First-principles data

crystal & symmetry & method & remark & formation enthalpy [eV atom⁻¹] \\
\hline
ordered PbS$_{0.25}$Se$_{0.375}$Te$_{0.375}$ & Pm, monoclinic & DFT-LDA & doubtful: it includes the strain energy of another functional's geometry & -0.28 \\
K2Fe4Zn2O7 & P42/mnm & PBE+U & - & -1.55 \\